Si0.5Ge0.5(100)-(2×1), with one H on each dimer atom, after adsorbing 6.5 O per nm², removal of one surface atom as SiO(g), 1.23 nm² cell / RPBE//r2SCAN+rVV10 (remark: not checked against measurements; a rebuilt layer, which a real surface needn't reach; an upper bound; one random arrangement of the alloy) / minimum removal energy over the sites sampled, any ligands coming from the surface 3.00 eV
hydroxylated monoclinic ZrO2(-111), with 4.5 bridging OH per nm², after replacing 4.5 OH per nm² by Br, removal of one surface atom as ZrBr4(g), 1.33 nm² cell / RPBE//r2SCAN+rVV10 (remark: not checked against measurements; an upper bound) / minimum removal energy over the sites sampled, any ligands coming from the surface 3.10 eV